GGA-PBEsol run on amorphous V3Si, melt-quenched, begun with parallel moments (remark: a learned potential made the glass) finished: typical nearest-neighbour Si–Si separation = 2.76 Å, typical nearest-neighbor distance d_NN from Si sites to V atoms = 2.41 Å, typical nearest-neighbour V–V separation = 2.43 Å